Cs2PbBr3I [I4mm]; GGA-PBEsol; formation energy per atom: -1.51 eV/atom
chalcopyrite ZnGeSb2; r2SCAN meta-GGA; formation energy per atom: -0.05 eV/atom
ScInTeS5 [P1]; HSE06 hybrid DFT; formation energy per atom: -0.75 eV/atom
Hf2CuGa intermetallic [Fm-3m]; r2SCAN meta-GGA; formation energy per atom: -0.30 eV/atom